DFT (PBEsol) predicts that randomly placed Nb atoms on Al sites in NiAl in Pm-3m (11.8 per 100 lattice sites, or 24% of the Al sites, begun with parallel moments) has a site-averaged absolute magnetic moment of 0.00 μ_B and a max. abs. site magnetic moment of 0.08 μ_B.